Calculated properties

(CH3)2NNH2 adsorbed on Ru(0001) with a precoverage of 2.0 CH2CHCHCH2 nm⁻² (lateral cell area: 1.02 nm²) was studied in rev-vdW-DF2, where its net charge of the adsorbed species by Bader analysis equals 0.10 e, its ΔΦ (after minus before adsorption) equals -0.91 eV and its top harmonic vibrational frequency of the adsorbed species equals 3295 cm-1. Within a mean-field microkinetic model on rev-vdW-DF2 (worse than guessing on published processes), thermal ALD of CuAl on Al/Cu-terminated η2-CuAl(001) (axes b < c < a) from [CuCl]3, then Al(N(CH3)2)3, then H2 (doses: 10 Pa for 2 s then 100 Pa for 10 s then 100 Pa for 10 s, with 5 s purges) (remark: this model missed its lab check; growth may be false or begin too cold, as the functionals may put it too far downhill; growth from the precursor alone may be false; saturation is unsure, as dense layers rebuild the surface; by-products leave only because the model's crowding weakens their binding; unlimited, CVD-like growth from an endless supply of gas, off the film's composition, with solid C favoured; the amount may depend on the film's assumed reach; the co-reactant alone keeps depositing its own metal) is found to have a net growth per cycle (GPC) of Al at 200 °C of 1000 atoms/nm², a net growth per cycle (GPC) of Cu at 200 °C of 70 atoms/nm², a net growth per cycle (GPC) of Al at 400 °C of 5.6e+06 atoms/nm² and a net growth per cycle (GPC) of Cu at 400 °C of 79 atoms/nm².